We ran DFT-r2SCAN on a neutral In-on-Ga antisite (site 2 of 3) in InGa3O6 (Cm) (30-atom cell, from the pure elements) and found that its energy of formation is 1.41 eV. When TaZrSe4 (C2/c) is calculated with DFT (LDA), the density of states within about 0.4 eV of the Fermi energy is 0.418 states/eV per atom.